Calculations on TiO2 (space group C2/m) with r²SCAN+U yield a formation enthalpy of -3.28 eV/atom. Experimentally, TiO2 (rutile, P42/mnm) has a formation enthalpy of -944.6 kJ/mol (298.15 K).
Calculations on NaLiGd2Si4N8 (space group Pca21) with hybrid DFT (HSE06) yield a calculated electronic band gap of 4.56 eV.
Calculations on a (211)-oriented surface of TlSe2 (space group I4/mcm) with DFT (r2SCAN) yield a surface energy per unit area of 0.21 J m⁻².
With hybrid DFT (HSE06), we obtain for Sn12Ge3IrO31F (space group Fmm2) a calculated electronic band gap of 1.06 eV.
With DFT-PBEsol, we obtain for Sc2BeAs (space group Pmmn) a ρ_calc of 3.91 g/cc, a formation energy with respect to competing phases of 169 meV per atom and a D(E_F) of 0.61 per eV per atom.
Calculations on a (100)-oriented surface of CdGaAlSe4 (space group I-4) with r²SCAN+rVV10 yield a surface energy per unit area of 0.63 J m⁻².
Calculations on NaScSi2O6 (space group C2/c) with DFT-PBEsol yield a ρ_calc of 3.20 g/cc and a formation energy with respect to competing phases of -29 meV per atom.
Calculations on Ba2MgIr2 (space group C2/m) with r²SCAN+rVV10 yield a formation enthalpy of -0.04 eV/atom.